First-principles data

HSE06 run on HfO2 [Pca21], F on O's site next to a vacancy of Hf (remark: F_O–v_Hf(+1) can rearrange into a lower defect; the host may rearrange around F_O–v_Hf(+1); F_O–v_Hf can rearrange into a lower defect) finished: net spin moment (charge +1) = 0 μB
PBE0 run on c-boron nitride, substitutional C on the B site adjacent to H in an interstitial position finished: binding energy (positive if they attract) (C_B(+1) + H_i(+1) → C_B–H_i(+2)) = -0.66 eV, binding energy (positive if they attract) (C_B(+1) + H_i(0) → C_B–H_i(+1)) = 1.75 eV, binding energy (positive if they attract) (C_B(+1) + H_i(-1) → C_B–H_i(0)) = 3.12 eV, binding energy (positive if they attract) (C_B(-1) + H_i(-1) → C_B–H_i(-2)) = 2.19 eV
r2SCAN run on chromium carbodiimide [R-3c, No. 167], (10-11) slab, N-terminated, with CN beneath, from the bulk band edges finished: electron affinity = 4.67 eV
r2SCAN run on Nb4N5 [I4/m, No. 87], dilute substitutional O on the N site (remark: with a chemical potential of -0.08 eV for the replaced atom) finished: heat of solution from its element = -2.10 eV
r2SCAN run on YbMn4Al8 [I4/mmm, No. 139], (101) slab, Al-terminated, with Al and Mn2Al2 beneath finished: work function = 4.36 eV
r2SCAN run on ordered TiGe1.5Si0.5 [Pmma, No. 51], neutral Si vacancy defect, in the silicon-rich limit finished: formation energy = 0.39 eV
r2SCAN run on B2 TiPt [Pm-3m, No. 221], (100) slab, terminated by half a plane of Pt, with Ti beneath finished: work function = 4.72 eV
r2SCAN+rVV10 run on Sn0.875Rh0.125S [Pnma, No. 62], random alloy (remark: The cell didn't keep the structure that is given, since its atoms moved up to 1.4 Å from their sites, so its values are those of a distorted form) finished: mixing energy = 60.0 meV/atom, interaction parameter = 1.097 eV per shared site, density = 5.19 g/cm³, volume above Vegard's law = 1.7 %